Computed values

[harmonic transition-state theory on r2SCAN+rVV10//rev-vdW-DF2] Zn–Cl bond scission of ZnCl* to Zn* + Cl* over Mo(110) (remark: the same calculation in rev-vdW-DF2 missed its lab check on barriers): log10 of the rate constant of the forward reaction in s⁻¹ at 200 °C = 11.3, log10 of the rate constant of the forward reaction in s⁻¹ at 300 °C = 11.5, log10 of the rate constant of the forward reaction in s⁻¹ at 400 °C = 11.7, log10 of the reverse rate constant in s⁻¹ at 300 °C, per site at unit coverages = 6.4
[harmonic transition-state theory on r2SCAN+rVV10//rev-vdW-DF2] the reaction Ru(Me-amd)2(CO)2* → Ru(Me-amd)2(CO)* + CO* on Ru(0001) precovered with 5.0 H per nm², 1.59 nm² cell, Me-amd: N,N'-dimethylacetamidinate (remark: the same calculation in rev-vdW-DF2 missed its lab check on clean surfaces' barriers; the search may have missed a lower arrangement of the layer; may be too fast, as any rise to the separated fragments isn't counted): log10 of the rate constant of the forward reaction in s⁻¹ at 200 °C = 4.9, log10 of the rate constant of the forward reaction in s⁻¹ at 300 °C = 6.2, log10 of the rate constant of the forward reaction in s⁻¹ at 400 °C = 7.1, log10(reaction probability per collision from the gas) at 300 °C, site blocking by the layer ignored = 0.0